GGA-PBE predicts that the rhombohedral NaHFCl(11-20) surface (R3m) (t_film = 6.1 Å) has an electron affinity (EA) of 2.0 eV.

GGA-PBEsol predicts that TiAl (P-6m2) has a unit-cell parameter a of 2.845 Å, a c-axis length of 4.621 Å, a calculated density of 3.838 g/cm3, a mean NN distance of 2.835 Å and a minimum nearest-neighbour distance of 2.835 Å. Measurements on TiAl (P4/mmm) find a density of 3.91 g/cm³.

GGA-PBE predicts that La2ScAlO6 (R-3) (remark: doubtful) has an electron effective mass m* of 2.65 m_e.

PET-OMat-S (machine-learned potential) predicts that the tetragonal GeSe2(110) surface (I-42d) (t_film = 8.6 Å) has a surface energy per unit area of 0.4 J/m^2.

GGA-PBE gives a neutral In vacancy in YSc2InN4 (C2/m) (32-atom cell) a net μ_spin per cell of 0.901 μB and a maximum site-projected spin moment of 0.130 μB.

GGA-PBEsol gives the trigonal Ga2AlP2Sb(11-20) surface (P3m1) (t_film = 6.1 Å) (remark: doubtful: it includes the strain energy of another functional's geometry) a surface energy per unit area of 0.7 J/m^2.

GGA-PBEsol predicts that monoclinic MgHfRe2Fe2 (Pm) has a volume of 15 Å³ per atom.

vdW-DF2 predicts that the (001) surface of LaNbO4 (I41/a) (8.6 Å film) has an electron affinity (EA) of 3.4 eV.